Calculated properties

| compound | space group | case | theory | remark | result |
|---|---|---|---|---|---|
| TiGeO4 | I41/a | - | DFT (r2SCAN) | - | cell volume per atom 9.5 Å³/atom |
| MoFePt2 | P4/mmm | - | DFT (LDA) | - | elastic stiffness c13 198.4 GPa; elastic stiffness c33 431.6 GPa; elastic stiffness c44 170.6 GPa; highest phonon frequency at q = 0 for the cell used in the calculation 266.1 cm^-1; largest local magnetic moment (spin contribution) 2.787 μB; orbital magnetic moment of the most magnetic element 0.068 μB |
| AgInSe2 (silver indium selenide) | Pmn21 | - | LAK | - | electronic DOS in a window of about ±0.4 eV centered on the Fermi energy 0.054 states/eV per atom |
| ReAlSi (rhenium aluminum silicide) | P4/nmm | - | DFT (r2SCAN) | - | formation energy per atom -0.53 eV per atom |
| Pb2SeS | P4/mmm | (3,3) superlattice | DFT (PBEsol) | - | VRH Poisson's ratio 0.273; longitudinal wave velocity of the polycrystalline aggregate 3.480 km/s; transverse sound velocity v_t of the polycrystalline aggregate 1.943 km/s; Debye temperature Θ_D from the average sound velocity 214.7 K |
| Ca2MgH6 (calcium magnesium hydride) | P-3m1 | - | DFT (LDA) | - | cell volume per atom 9.7 Å³/atom |
| Ti2AgAu intermetallic | Pmm2 | (1,1) superlattice | LDA (VWN) | doubtful: the result may owe much to the strain of another method's geometry | magnetic moment per atom 0.25 μ_B/atom |
| Hf4WRu intermetallic | P4/mmm | - | DFT (r2SCAN) | - | calculated electronic band gap 0.00 eV |
| CsScCdS3 (cesium scandium cadmium sulfide) | Cmcm | - | DFT (r2SCAN) | - | formation energy per atom -1.55 eV per atom |
| NaCuMnTe2 (sodium copper manganese telluride) | P3m1 | - | SevenNet-0 (machine-learned potential) | - | cell volume per atom 26.1 Å³/atom |
| HfZrGe2 (hafnium zirconium germanide) | Pmc21 | (2,2) superlattice | vdW-DF3-opt1 | doubtful: it includes the strain energy of another functional's geometry | formation energy per atom -0.78 eV per atom |
| NbIrSi (niobium iridium silicide) | Pnma | - | r²SCAN+rVV10+SOC | - | formation energy per atom -0.93 eV per atom |